Computed values

At the r2SCAN molecular dynamics level, the Ge PKA in cubic ordered Si₀.₅Ge₀.₅ (F4̄3m) (144-atom simulation box at 0 K, 4 bonded Si neighbours, impulse along [-0.08 -1 -0.75] at 33° to the direction towards one of them, Ge atom 3.9 Å forward along the recoil axis and 0.6 Å off it) shows a largest single-atom E_kin excluding the struck atom, following a recoil of 17.2 eV of 4.1 eV, a largest single-atom E_kin excluding the struck atom, following a recoil of 20.6 eV of 4.8 eV, a largest single-atom E_kin excluding the struck atom, following a recoil of 24.8 eV of 5.6 eV, a largest single-atom E_kin excluding the struck atom, following a recoil of 29.7 eV of 6.4 eV, a largest single-atom E_kin excluding the struck atom, following a recoil of 35.7 eV of 8.5 eV and a largest single-atom E_kin excluding the struck atom, following a recoil of 42.8 eV of 11.5 eV.
At the r²SCAN level, an As dangling bond with mixed Al/Ga/In back bonds (one of each) near the As-terminated In₀.₅Ga₀.₅As(001)/Al₂O₃ interface (1.0 Å into the In0.5Ga0.5As from interface 2, the lower As-terminated (001) face of In0.5Ga0.5As against Al2O3, total charge +1, reaction: As-H + H in a bond of the channel → bare As + H2) (remark: one path at one site in one model; the bonds that change differ from those named; more than one step, with one saddle converged; not checked against measurements) shows a forward reaction barrier of 1.99 eV and a reverse reaction barrier of 0.73 eV.